AsScTi in P4/nmm, no. 129 by PBEsol => bulk modulus B 118 GPa